{"formula": "BiLaO4", "sg": "C2/c", "xc": "DD-r²SCANH", "theoretical band gap [eV]": 3.01}
{"formula": "NSe2O", "sg": "P-1", "case": "under 1 GPa pressure", "xc": "r²SCAN+D3(BJ)", "lattice constant a [Å]": 4.047, "lattice constant b [Å]": 7.785, "lattice constant c [Å]": 10.22, "density [g/cm³]": 4.261, "mean distance to the nearest neighbour [Å]": 1.712, "shortest distance from N to its first shell of neighbours [Å]": 1.712}